Compound  Theory  Remark  Result
single silver adatom on copper (110) subjected to 1.5% in-plane biaxial compression  r2SCAN+rVV10  not checked against measurements  hopping diffusion barrier in the easiest direction 0.287 eV; hopping diffusion barrier in the second easiest direction 1.002 eV; barrier for exchange with a surface atom 0.383 eV
isolated Pb adatom on TiN(111) with O adsorbed at full coverage on the would-be N sites of the next layer  RPBE  the same calculation in r2SCAN+rVV10 missed its lab check on barriers; an idealized termination  hopping diffusion barrier in the easiest direction 0.255 eV
a single Ag adatom on Ir(111) under 3% of biaxial tension  RPBE  not checked against measurements  hopping diffusion barrier in the easiest direction 0.097 eV
lone Ni atom adsorbed on Au(111) with both in-plane lattice constants expanded by 1.5%  DFT (PBEsol)  not checked against measurements  hopping diffusion barrier in the easiest direction 0.160 eV; barrier for exchange with a surface atom 0.809 eV
Zn monomer on monolayer WS2  rev-vdW-DF2  the same calculation in r2SCAN+rVV10 missed its lab check on barriers  hopping diffusion barrier in the easiest direction 0.009 eV
single Ru adatom on monolayer h-BN under 1.5% of biaxial tension  r2SCAN+rVV10  this method missed its lab check on barriers  hopping diffusion barrier in the easiest direction 0.382 eV
a single Os adatom on monolayer 1T-HfS2  HSE06//r2SCAN+rVV10  the same calculation in r2SCAN+rVV10 missed its lab check on barriers; assumes that the spin changes freely along the path  hopping diffusion barrier in the easiest direction 0.890 eV
a single Na adatom on bare α-quartz SiO2(0001), closed by siloxane bridges  r2SCAN+rVV10  this method missed its lab check on barriers; the search for paths was incomplete; a saddle lies slightly off the traced path  hopping diffusion barrier in the easiest direction 0.079 eV
isolated Ge adatom on the bare TaC(100) surface  RPBE  the same calculation in r2SCAN+rVV10 missed its lab check on barriers  hopping diffusion barrier in the easiest direction 0.495 eV
a single W adatom on W(110) with Cr in a quarter of its top layer  r2SCAN+rVV10  not checked against measurements; the slab's magnetism may be an artefact; the added element's arrangement is assumed  hopping diffusion barrier in the easiest direction 1.378 eV
Au adatom on V(110)  RPBE  the same calculation in r2SCAN+rVV10 missed its lab check on barriers; the slab's magnetism may be an artefact  hopping diffusion barrier in the easiest direction 0.261 eV
a single Ti adatom on Rh(111) under 3% of biaxial compression  RPBE  not checked against measurements  hopping diffusion barrier in the easiest direction 0.246 eV
Al adatom on Mo(211)  DFT (PBEsol)  the same calculation in r2SCAN+rVV10 missed its lab check on barriers  hopping diffusion barrier in the easiest direction 0.424 eV; hopping diffusion barrier in the second easiest direction 1.831 eV; barrier for exchange with a surface atom 1.653 eV
lone Co adatom on the Ti-alloyed Ta(110) surface, with Ti in 25% of top-layer sites  r2SCAN+rVV10  not checked against measurements; functionals disagree on its spin; the slab's magnetism may be an artefact; the added element's arrangement is assumed  hopping diffusion barrier in the easiest direction 0.483 eV; barrier for exchange with a surface atom 1.433 eV
single antimony adatom on bare WC(0001) ending in W  r2SCAN+rVV10  this method missed its lab check on barriers  hopping diffusion barrier in the easiest direction 0.469 eV
lone Mo adatom on the Ti-alloyed Al(111) surface, with Ti in 25% of top-layer sites  DFT (PBEsol)  not checked against measurements; the added element's arrangement is assumed  hopping diffusion barrier in the easiest direction 0.989 eV; barrier for exchange with a surface atom 0.717 eV
a single F adatom on monolayer 1T-ZrS2  rev-vdW-DF2  the same calculation in r2SCAN+rVV10 missed its lab check on barriers  hopping diffusion barrier in the easiest direction 0.694 eV
Y adatom on Co(0001)  r2SCAN+rVV10  this method missed its lab check on barriers  hopping diffusion barrier in the easiest direction 0.019 eV
Nb adatom on Zr(0001)  r2SCAN+rVV10  this method missed its lab check on barriers; the slab's magnetism may be an artefact  hopping diffusion barrier in the easiest direction 0.025 eV
a single N adatom on bare α-Al2O3(0001)  rev-vdW-DF2  the same calculation in r2SCAN+rVV10 missed its lab check on barriers; assumes that the spin changes freely along the path  hopping diffusion barrier in the easiest direction 1.177 eV
lone Mo atom adsorbed on Ag(111) with both in-plane lattice constants expanded by 3%  DFT (PBEsol)  not checked against measurements  hopping diffusion barrier in the easiest direction 0.033 eV
single In adatom on diamond(111):H with every top C atom bearing one H  rev-vdW-DF2  the same calculation in r2SCAN+rVV10 missed its lab check on barriers; a barrier under about 0.01 eV isn't resolved  hopping diffusion barrier in the easiest direction 0.003 eV
isolated W atom adsorbed on Ru(0001) covered by two pseudomorphic Pt overlayers  RPBE  not checked against measurements; the adatom is metastable, as it's lower once it enters or rearranges the surface; the added element's arrangement is assumed  hopping diffusion barrier in the easiest direction 0.138 eV
single Si atom adsorbed on monolayer 1T-SnS2  DFT (PBEsol)  the same calculation in r2SCAN+rVV10 missed its lab check on barriers  hopping diffusion barrier in the easiest direction 0.424 eV
single Os_ad on clean NiSi(010) (standard Pnma setting, b shorter than a and c)  RPBE  the same calculation in r2SCAN+rVV10 missed its lab check on barriers; the thin slab distorts; the surface is metastable, as it has a lower form  hopping diffusion barrier in the easiest direction 1.487 eV
a single Au adatom on monolayer 1T-PtS2  HSE06//r2SCAN+rVV10  the same calculation in r2SCAN+rVV10 missed its lab check on barriers  hopping diffusion barrier in the easiest direction 0.055 eV
isolated B adatom on the bare TiC(100) surface  rev-vdW-DF2  the same calculation in r2SCAN+rVV10 missed its lab check on barriers  hopping diffusion barrier in the easiest direction 1.432 eV
a single Hf adatom on bare tetragonal W2N(001), of the β-Mo2N type  rev-vdW-DF2  the same calculation in r2SCAN+rVV10 missed its lab check on barriers; the adatom is metastable, as it's lower once it enters or rearranges the surface; it may sink or react before it hops; the surface is metastable, as it has a lower form  hopping diffusion barrier in the easiest direction 0.997 eV
isolated Bi adatom on the bare AlN(10-10) surface  r2SCAN+rVV10  this method missed its lab check on barriers; assumes that the spin changes freely along the path  hopping diffusion barrier in the easiest direction 0.564 eV; hopping diffusion barrier in the second easiest direction 1.300 eV
a single V adatom on Zn(0001)  r2SCAN+rVV10  this method missed its lab check on barriers  hopping diffusion barrier in the easiest direction 0.141 eV
lone Ta atom adsorbed on Ni(111) with both in-plane lattice constants expanded by 1.5%  r2SCAN+rVV10  not checked against measurements  hopping diffusion barrier in the easiest direction 0.158 eV
Hf adatom on Pt(111)  DFT (PBEsol)  the same calculation in r2SCAN+rVV10 missed its lab check on barriers  hopping diffusion barrier in the easiest direction 0.218 eV